{"formula": "AuO", "sg": "P42/mmc", "xc": "BLYP", "lowest ω_opt(Γ) (< 0 if imaginary) [cm^-1]": 100.7}
{"formula": "Al1 N5 Sc4", "sg": "I4/m", "xc": "r²SCAN+rVV10", "remark": "doubtful", "average electron effective mass [m_e]": 0.29}
{"formula": "RbBrF2", "sg": "R-3m", "xc": "DFT (PBEsol)", "hole effective mass mh* harmonically averaged over directions [m_e]": 2.726, "C11 [GPa]": 20.75, "C12 [GPa]": 11.39, "C13 [GPa]": 12.81, "C33 [GPa]": 22.63}
{"formula": "Ba2 La1 O6 Ta1", "sg": "R-3", "xc": "DFT (r2SCAN)", "mean atomic volume [Å³/atom]": 16.2}